DFT results

According to HSE06, Pt on Ga's site in wurtzite GaN (space group P63mc) (charge -1, spin 1, about C3v symmetry, nucleus: Ga with 4 N at 1.90 to 1.96 Å, 3.42 Å from the atom with the most spin, mean of 3 alike) has an e²qQ/h for ⁶⁹Ga of -12.6 MHz, a η of 0.09, a net unpaired spin inside the atomic Voronoi polyhedron of 0.002 electrons, a s contribution to the site's PAW-sphere spin magnetisation of -0.002 electrons, a p-orbital spin population in the atom's PAW sphere of -0.002 electrons and a d-orbital spin population in the atom's PAW sphere of 0.003 electrons.